1. non-crystalline In2O3, O atom (of a hydroxyl; neighbours In at 2.18 Å (which has 5 O), In at 2.20 Å (6 O), In at 2.25 Å (5 O); H at 0.972 Å; 0.97 Å from the defect) at interstitial H (charge +1; as a hydroxyl; nearest metals In at 2.6 Å, In at 2.6 Å, In at 2.7 Å, In at 3.1 Å and In at 3.3 Å), broadening = 1 eV, energy calibrated to expt. ZnO peak: r2SCAN with a full core hole (remark: not checked against measurements; a learned potential made the glass) O K-edge absorption cross section at the 1st of 3 peaks 1.53 Mb, X-ray absorption cross-section σ at the 2nd of 3 O K-edge peaks 0.97 Mb, oxygen K-edge X-ray absorption cross section at peak 3 of 3 0.37 Mb
2. amorphous InGaZnO4, O atom (neighbours Ga at 1.92 Å (which has 5 O), Zn at 1.97 Å (4 O), Zn at 2.06 Å (5 O), In at 2.18 Å (5 O)), defect-free, quenched sample 8, 1 eV broadening, energy scale calibrated to ZnO's measured peak: LAK with a full core hole on r2SCAN geometries (remark: not checked against measurements; a learned potential made the glass) O K-edge absorption cross section at the 1st of 4 peaks 1.21 Mb, X-ray absorption cross-section σ at the 2nd of 4 O K-edge peaks 0.55 Mb, oxygen K-edge X-ray absorption cross section at peak 3 of 4 0.58 Mb, photoabsorption cross-section σ at O K-edge peak 4 of 4 0.41 Mb
3. amorphous InGaZnO_x (In/Ga/Zn molar ratio 4/1/1), O atom (of a hydroxyl; neighbours In at 2.12 Å (which has 6 O), In at 2.12 Å (5 O), In at 2.38 Å (6 O); H at 0.978 Å; 0.98 Å from the defect) at interstitial H (charge +1; as a hydroxyl; nearest metals In at 2.3 Å, In at 2.6 Å, Zn at 2.6 Å, In at 2.6 Å and In at 2.8 Å), broadening = 1 eV, energy calibrated to expt. ZnO peak: r2SCAN with half a core hole (remark: not checked against measurements; a learned potential made the glass) O K-edge absorption cross section at the 1st of 2 peaks 1.05 Mb, X-ray absorption cross-section σ at the 2nd of 2 O K-edge peaks 1.26 Mb
4. amorphous InGaZnO_x (In/Ga/Zn molar ratio 1/2/1), O atom (neighbours Ga at 1.86 Å (which has 4 O), Zn at 1.97 Å (4 O), Ga at 2.14 Å (5 O), In at 2.37 Å (6 O)), defect-free, melt-quenched sample 3, broadened by 1 eV, energy scale aligned to the experimental peak of ZnO: r2SCAN with half a core hole (remark: not checked against measurements; a learned potential made the glass) O K-edge absorption cross section at the 1st of 3 peaks 1.16 Mb, X-ray absorption cross-section σ at the 2nd of 3 O K-edge peaks 0.99 Mb, oxygen K-edge X-ray absorption cross section at peak 3 of 3 0.43 Mb
5. amorphous In-Zn-O with In:Zn = 1:3, O atom (neighbours Zn at 1.99 Å (which has 5 O), Zn at 2.04 Å (4 O), Zn at 2.08 Å (4 O), In at 2.19 Å (6 O)), defect-free, melt-quenched sample 4, broadened by 1 eV, energy scale aligned to the experimental peak of ZnO: r2SCAN with half a core hole (remark: not checked against measurements; a learned potential made the glass) O K-edge absorption cross section at the 1st of 3 peaks 0.96 Mb, X-ray absorption cross-section σ at the 2nd of 3 O K-edge peaks 1.03 Mb, oxygen K-edge X-ray absorption cross section at peak 3 of 3 0.60 Mb
6. amorphous In-Ga-Zn oxide (In:Ga:Zn = 3:1:1), O atom (neighbours Ga at 1.95 Å (which has 4 O), In at 2.15 Å (5 O), In at 2.18 Å (5 O), In at 2.25 Å (6 O)), defect-free, quenched sample 4, 1 eV broadening, energy scale calibrated to ZnO's measured peak: LAK with a full core hole on r2SCAN geometries (remark: not checked against measurements; a learned potential made the glass) O K-edge absorption cross section at the 1st of 3 peaks 1.21 Mb, X-ray absorption cross-section σ at the 2nd of 3 O K-edge peaks 0.68 Mb, oxygen K-edge X-ray absorption cross section at peak 3 of 3 0.65 Mb
7. amorphous InGaZnO_x (In/Ga/Zn molar ratio 1/1/4), O atom (neighbours In at 2.15 Å (which has 6 O), In at 2.19 Å (6 O), In at 2.36 Å (6 O), Zn at 2.39 Å (5 O)), defect-free, melt-quenched sample 4, broadened by 1 eV, energy scale aligned to the experimental peak of ZnO: r2SCAN with a full core hole (remark: not checked against measurements; a learned potential made the glass) cross-section at the top of the only O K-edge NEXAFS peak 1.31 Mb
8. non-crystalline Ga2O3, O atom (neighbours Ga at 1.84 Å (which has 5 O), Ga at 1.86 Å (4 O), Ga at 1.97 Å (6 O)), defect-free, melt-quenched sample 3, broadened by 1 eV, energy scale aligned to the experimental peak of ZnO: r2SCAN with half a core hole (remark: not checked against measurements; a learned potential made the glass) O K-edge absorption cross section at the 1st of 2 peaks 1.19 Mb, X-ray absorption cross-section σ at the 2nd of 2 O K-edge peaks 1.11 Mb
9. amorphous In-Ga-Zn oxide (In:Ga:Zn = 5:1:6), O atom (neighbours Ga at 1.86 Å (which has 4 O), Zn at 1.99 Å (4 O), Zn at 2.05 Å (4 O), Zn at 2.14 Å (4 O)), defect-free, quenched sample 3, 1 eV broadening, energy scale calibrated to ZnO's measured peak: r2SCAN with a full core hole (remark: not checked against measurements; a learned potential made the glass) cross-section at the top of the only O K-edge NEXAFS peak 1.61 Mb
10. amorphous In-Ga-O with In:Ga = 3:1, O atom (neighbours Ga at 1.83 Å (which has 4 O), In at 2.12 Å (5 O), In at 2.14 Å (6 O); 3.62 Å from the defect) at an O vacancy (charge 0; the missing O was bonded to 2 In and 1 Ga; nearest metals Ga at 1.6 Å, In at 2.0 Å, In at 2.6 Å, In at 2.9 Å and In at 3.7 Å), broadening = 1 eV, energy calibrated to expt. ZnO peak: r2SCAN with half a core hole (remark: not checked against measurements; a learned potential made the glass) O K-edge absorption cross section at the 1st of 2 peaks 1.21 Mb, X-ray absorption cross-section σ at the 2nd of 2 O K-edge peaks 0.99 Mb
11. amorphous In-Ga-Zn oxide (In:Ga:Zn = 2:1:1), O atom (neighbours Ga at 1.92 Å (which has 5 O), In at 2.08 Å (6 O), In at 2.11 Å (6 O)), defect-free, quenched sample 4, 1 eV broadening, energy scale calibrated to ZnO's measured peak: r2SCAN with half a core hole (remark: not checked against measurements; a learned potential made the glass) O K-edge absorption cross section at the 1st of 4 peaks 0.88 Mb, X-ray absorption cross-section σ at the 2nd of 4 O K-edge peaks 0.84 Mb, oxygen K-edge X-ray absorption cross section at peak 3 of 4 0.97 Mb, photoabsorption cross-section σ at O K-edge peak 4 of 4 0.55 Mb
12. amorphous In-Ga-Zn oxide (In:Ga:Zn = 1:3:2), O atom (of a hydroxyl; neighbours Ga at 2.05 Å (which has 5 O), In at 2.28 Å (5 O), In at 2.34 Å (6 O); H at 0.991 Å; 0.99 Å from the defect) at interstitial H (charge +1; as a hydroxyl; nearest metals Ga at 2.4 Å, Zn at 2.6 Å, In at 2.6 Å, Ga at 2.7 Å and Zn at 2.9 Å), 1 eV broadening, energy scale calibrated to ZnO's measured peak: r2SCAN with half a core hole (remark: not checked against measurements; a learned potential made the glass) O K-edge absorption cross section at the 1st of 4 peaks 0.84 Mb, X-ray absorption cross-section σ at the 2nd of 4 O K-edge peaks 1.36 Mb, oxygen K-edge X-ray absorption cross section at peak 3 of 4 1.08 Mb, photoabsorption cross-section σ at O K-edge peak 4 of 4 0.90 Mb
13. amorphous In-Ga-O with In:Ga = 1:1, O atom (neighbours Ga at 1.84 Å (which has 4 O), In at 2.08 Å (5 O), In at 2.10 Å (5 O)), defect-free, melt-quenched sample 3, broadened by 1 eV, energy scale aligned to the experimental peak of ZnO: r2SCAN with half a core hole (remark: not checked against measurements; a learned potential made the glass) O K-edge absorption cross section at the 1st of 3 peaks 0.75 Mb, X-ray absorption cross-section σ at the 2nd of 3 O K-edge peaks 1.10 Mb, oxygen K-edge X-ray absorption cross section at peak 3 of 3 0.43 Mb